Computed values

| Crystal | Symmetry | System | Method | Result |
|---|---|---|---|---|
| ordered Hf0.5Ti0.5N | No. 123 | (110)-oriented surface, film thickness 4.4 Å | DFT (PBEsol) | vacuum work function 2.8 eV |
| Ti5NbN6 | P-3m1 | Zr substituting for Nb, 1 in 4 | DFT (r2SCAN) | a 3.017 angstrom; c 14.89 angstrom; ⟨dNN⟩ (dopant site, 6-fold coordination) 2.230 angstrom; relative change in volume per atom 0.585 % |